DFT results

cubic gallium(III) phosphide, palladium substituting for gallium / HSE / zero phonon line (hole capture at charge -2): 1.48 eV / relaxation energy (hole capture at charge -2): 0.21 eV / mean phonon energy (hole capture at charge -2): 29 meV / lower bound on the Huang Rhys factor (hole capture at charge -2): 7.5 / classical barrier to nonradiative capture (hole capture at charge -2): 1.86 eV / emission peak if radiative (hole capture at charge -2): 1.26 eV
hexagonal La2O3 (P-3m1), interstitial Al / r2SCAN with HSE06 band edges (remark: a lower state may be missing; a charge may not be stable) / zero phonon line (hole capture at charge 0): 4.69 eV / relaxation energy (hole capture at charge 0): 0.88 eV / mean phonon energy (hole capture at charge 0): 45 meV / lower bound on the Huang Rhys factor (hole capture at charge 0): 19.7 / classical barrier to nonradiative capture (hole capture at charge 0): 4.09 eV / emission width at 300 K (hole capture at charge 0): 0.56 eV
cubic strontium titanium oxide (#221), rhenium substituting for titanium / HSE (remark: a less sure level) / zero phonon line (hole capture at charge +2): 2.05 eV / relaxation energy (hole capture at charge +2): 1.00 eV / mean phonon energy (hole capture at charge +2): 84 meV / lower bound on the Huang Rhys factor (hole capture at charge +2): 11.9 / classical barrier to nonradiative capture (hole capture at charge +2): 0.27 eV / emission peak if radiative (hole capture at charge +2): 1.05 eV
zinc-blende ZnS, potassium in an interstitial position / HSE (remark: a lower state may be missing; this method missed its lab check on levels) / zero phonon line (hole capture at charge 0): 3.04 eV / relaxation energy (hole capture at charge 0): 0.83 eV / mean phonon energy (hole capture at charge 0): 24 meV / classical barrier to nonradiative capture (hole capture at charge 0): 1.48 eV / emission peak if radiative (hole capture at charge 0): 2.21 eV / emission width at 300 K (hole capture at charge 0): 0.50 eV
Al3InP4 (#215), iridium substituting for indium, atomically ordered alloy / HSE / zero phonon line (hole capture at charge -1): 1.40 eV / relaxation energy (hole capture at charge -1): 0.24 eV / mean phonon energy (hole capture at charge -1): 37 meV / lower bound on the Huang Rhys factor (hole capture at charge -1): 6.5 / classical barrier to nonradiative capture (hole capture at charge -1): 1.36 eV / emission peak if radiative (hole capture at charge -1): 1.15 eV
Al4Sb3As (#215), titanium in an interstitial position, atomically ordered alloy / DD-RSH-CAM (remark: a lower state may be missing; this method missed its lab check on levels) / zero phonon line (electron capture at charge +2): 0.85 eV / relaxation energy (electron capture at charge +2): 0.10 eV / emission peak if radiative (electron capture at charge +2): 0.75 eV / emission width at 300 K (electron capture at charge +2): 0.17 eV
luzonite AlGa3As4 (#215), bismuth substituting for aluminum, atomically ordered alloy / DD-RSH-CAM / zero phonon line (hole capture at charge 0): 1.01 eV / relaxation energy (hole capture at charge 0): 0.11 eV / emission peak if radiative (hole capture at charge 0): 0.90 eV / emission width at 300 K (hole capture at charge 0): 0.18 eV
Zn2SnO4 (P4122), As on Zn's site, on the 4a site with 6 O neighbours at a mean 2.13 Å / r2SCAN with HSE06 band edges / zero phonon line (hole capture at charge +1): 1.82 eV / relaxation energy (hole capture at charge +1): 1.03 eV / mean phonon energy (hole capture at charge +1): 57 meV / lower bound on the Huang Rhys factor (hole capture at charge +1): 18.1 / classical barrier to nonradiative capture (hole capture at charge +1): 0.15 eV / emission width at 300 K (hole capture at charge +1): 0.63 eV
zircon-type ZrSiO4, potassium substituting for silicon / r2SCAN with HSE06 band edges + a polaron self-interaction correction (remark: a charge may not be stable) / zero phonon line (electron capture at charge -2): 3.45 eV / relaxation energy (electron capture at charge -2): 1.51 eV / mean phonon energy (electron capture at charge -2): 70 meV / lower bound on the Huang Rhys factor (electron capture at charge -2): 21.6 / classical barrier to nonradiative capture (electron capture at charge -2): 0.62 eV / emission width at 300 K (electron capture at charge -2): 0.82 eV
cubic Sc2O3 (Ia-3), Mn on Sc's site, on the 8a site with 6 O neighbours at a mean 2.12 Å / r2SCAN with HSE06 band edges (remark: this method missed its lab check on levels) / zero phonon line (electron capture at charge +1): 3.03 eV / relaxation energy (electron capture at charge +1): 1.34 eV / mean phonon energy (electron capture at charge +1): 68 meV / lower bound on the Huang Rhys factor (electron capture at charge +1): 19.7 / classical barrier to nonradiative capture (electron capture at charge +1): 0.54 eV / emission width at 300 K (electron capture at charge +1): 0.76 eV
Ge4SeS3 (#2), rhenium substituting for germanium, ordered alloy, Wyckoff position 2i with 2 S and 1 Se neighbors at an average distance of 2.48 Å / HSE / zero phonon line (electron capture at charge 0): 0.92 eV / relaxation energy (electron capture at charge 0): 0.21 eV / mean phonon energy (electron capture at charge 0): 26 meV / lower bound on the Huang Rhys factor (electron capture at charge 0): 8.2 / classical barrier to nonradiative capture (electron capture at charge 0): 0.60 eV / emission peak if radiative (electron capture at charge 0): 0.71 eV
monoclinic As2Se3 (P21/c), Cr on As's site, on the 4e site with 3 Se neighbours at a mean 2.42 Å / r2SCAN+rVV10 with HSE06 band edges (remark: this method missed its lab check on levels) / zero phonon line (hole capture at charge -1): 1.40 eV / relaxation energy (hole capture at charge -1): 0.27 eV / mean phonon energy (hole capture at charge -1): 20 meV / lower bound on the Huang Rhys factor (hole capture at charge -1): 13.8 / classical barrier to nonradiative capture (hole capture at charge -1): 1.16 eV / emission width at 300 K (hole capture at charge -1): 0.29 eV